## Sc2AlGa (Fm-3m)
HSE06 hybrid DFT results
volume: 19.0 Å³/atom

## silicon (C2/m), +1% uniaxial strain along [100]
HLE17 results
theoretical minimum vertical band gap: 1.416 eV
experimental value: unstrained Si (Fd-3m): smallest direct gap = 3.4 eV (300 K)

## BaHgBiH (P4/nmm)
HSE06 hybrid DFT results
lowest zone-centre optic mode frequency (negative when imaginary): 23.40 cm⁻¹

## MgCu2SiSe4 (Pmn21)
r2SCAN meta-GGA results
lowest zone-centre optic mode frequency (negative when imaginary): 45.27 cm⁻¹
average ε_∞: 7.040
static refractive index n(0) averaged over directions: 2.653

## KCuCl2 (R-3m), -1% biaxial strain in the (0001) plane
rSCAN results
theoretical band-gap energy: 3.41 eV

## InSiTe3 (P-31m), -0.8% uniaxial strain along [1-100]
rVV10 results
strain-induced change in total energy: 0.381 meV atom⁻¹
uniaxial stress σ (positive in tension): -0.479 GPa

## ScGaAlN3 (Imm2)
PET-OMAD-S (machine-learned potential) results
lowest zone-centre optic mode frequency (negative when imaginary): 154.9 cm⁻¹
isotropic average of the lattice thermal conductivity tensor at 300 K: 7.638 W/mK
direction-averaged lattice contribution to the thermal conductivity at 300 K with every element isotopically pure: 7.654 W/mK

## Ba3Sc2O6 (I4/mmm)
SCAN+rVV10 results
conduction-band effective mass: 1.08 mₑ

## HfTi5Mo2Ga4 (C2/m), +2.4% biaxial strain in the (001) plane
DFT (PBEsol) results
remark: without LO-TO splitting
highest-frequency Γ mode without LO–TO splitting: 289 cm⁻¹

## K3LuNb2O8 (P-3m1)
DFT (PBEsol) results
conduction-band effective mass: 1.01 mₑ

## Sn2PbSi (C2)
HSE06 hybrid DFT results
theoretical band-gap energy: 0.00 eV

## InAl4P3As2 (Imm2)
DFT (PBEsol) results
formation energy per atom: -0.44 eV per atom

## KBaAs (P63/mmc)
DFT (PBEsol) results
conduction-band effective mass: 0.30 mₑ

## TaNb3Pt (Cm)
PET-OMat-S (machine-learned potential) results
formation energy per atom: -0.25 eV per atom

## chalcopyrite cadmium germanium arsenide
HSE06 hybrid DFT results
volume: 25.3 Å³/atom

## LaZn2Sb (P4/mmm)
vdW-DF-C09 results
remark: doubtful: it includes the strain energy of another functional's geometry
formation energy per atom: -0.37 eV per atom

## Cs2CdS2 (Ibam), -0.8% biaxial strain in the (010) plane
r2SCAN+D3(BJ)-ATM results
theoretical band-gap energy: 2.87 eV

## MgB2SiN4 (I-42m)
r2SCAN meta-GGA results
remark: doubtful
hole effective mass m_h* harmonically averaged over directions: 1.734 mₑ

## LuOsSi3 (I4mm)
MACE-MPA-0 (machine-learned potential) results
incompressibility: 129 GPa

## BaZnBiBr (R-3m)
r2SCAN meta-GGA results
theoretical band-gap energy: 0.00 eV

## LaPtAl3 (I4mm)
PET-OMAD-S (machine-learned potential) results
G_H: 36.29 GPa
VRH Young's modulus: 95.78 GPa
elastic stiffness coefficient c11: 122.2 GPa
elastic stiffness coefficient c12: 61.18 GPa
elastic stiffness coefficient c13: 72.56 GPa
elastic stiffness coefficient c33: 146.2 GPa

## Mg2Cd3S5 (I-4m2), on the lattice of Mg2Cd3Se5
HSE12 results
theoretical minimum vertical band gap: 2.784 eV

## BaLaPd2Ga2 (P-3m1)
r2SCAN meta-GGA results
mass density: 6.927 g cm⁻³
avg. NN distance r_NN: 2.838 Å
lattice constant a: 4.460 Å
cell length c: 8.747 Å
average of the 12 shortest interatomic distances from the La site: 3.227 Å

## In6As5Sb (Pmm2)
DFT (PBEsol) results
lowest zone-centre optic mode frequency (negative when imaginary): 35.21 cm⁻¹
isotropic average of the lattice thermal conductivity tensor at 300 K: 11.57 W/mK
direction-averaged lattice contribution to the thermal conductivity at 300 K with every element isotopically pure: 11.59 W/mK

## CrNi5 (Cmmm)
MACE-MPA-0 (machine-learned potential) results
lowest zone-centre optic mode frequency (negative when imaginary): 160.4 cm⁻¹

## alpha-NSe, at 1 GPa
HSE06+D3(BJ) results
lowest zone-centre optic mode frequency (negative when imaginary): 45.36 cm⁻¹

## Nb (Im-3m), -2% biaxial strain in the (001) plane
r2SCAN meta-GGA results
in-plane ρ_0 × λ (⊥ c): 3.852 10⁻¹⁶ Ω m²
ρλ along the c-axis: 4.004 10⁻¹⁶ Ω m²
strain-induced change in total energy: 11.51 meV atom⁻¹
mean in-plane stress (negative in compression): -5.161 GPa

## ThCr2Si2-type LaCo2Si2 (I4/mmm)
DFT (PBEsol) results
ρλ along the c-axis: 8.892 10⁻¹⁶ Ω m²

## ZnO (F-43m), -2.4% uniaxial strain along [110], other dimensions held
optB86b-vdW results
theoretical band-gap energy: 0.67 eV
experimental value: unstrained ZnO (zinc blende, F-43m): band gap = 3.27 eV

## Ag2C (Fm-3m)
mBEEF results
volume: 14.7 Å³/atom

## V3Co4Zn (R-3m)
MACE-MPA-0 (machine-learned potential) results
formation energy per atom: -0.12 eV per atom

## Ga2BSb3 (P3m1)
PET-OMAD-S (machine-learned potential) results
incompressibility: 60 GPa